Calculated properties

Within DFT-LDA, the mercury tin selenide HgSnSe in Cmme (biaxially strained by +2% in the (001) plane) (remark: without LO-TO splitting) is found to have a top optical phonon of 139 cm-1. Within DFT-LDA, ZnCd2SeTe2 in I-4m2 (+1.2% [001]/[100] shear strain) (remark: without LO-TO splitting) is found to have a top optical phonon of 191 cm-1. the zirconium selenide Zr2Se in P-3m1 was studied in GGA-PBEsol (remark: without LO-TO splitting), where its top optical phonon equals 239 cm-1. Ta2Pd intermetallic in P4/nmm was studied in EAM (force field) (remark: without LO-TO splitting), where its top optical phonon equals 158 cm-1. Sc4CS2 in Cmmm was studied in GGA-PBEsol (remark: without LO-TO splitting), where its top optical phonon equals 513 cm-1. RaAs2O6 in P-31m was studied in r2SCAN+D3(BJ) (remark: without LO-TO splitting), where its top optical phonon equals 749 cm-1. Within r2SCAN+D4, NaCuC2 in P4/mmm (+0.5% uniaxial strain along [100]) (remark: without LO-TO splitting) is found to have a top optical phonon of 2004 cm-1. CoZn3 intermetallic in I4/mmm (in the CoPt3 lattice) was studied in r2SCAN meta-GGA (remark: without LO-TO splitting), where its top optical phonon equals 177 cm-1. LaAgMgIn4 intermetallic in P4/mmm was studied in r2SCAN meta-GGA (remark: without LO-TO splitting), where its top optical phonon equals 199 cm-1. Within GGA-PBEsol, CsIF6 in R-3m (remark: without LO-TO splitting) is found to have a top optical phonon of 558 cm-1. Within CAM-B3LYP, MnBeZn2O4 in I-42m (remark: without LO-TO splitting) is found to have a top optical phonon of 656 cm-1. the yttrium aluminum gallium nitride Y2AlGaN4 in C2/m was studied in GGA-PBEsol (remark: without LO-TO splitting), where its top optical phonon equals 604 cm-1.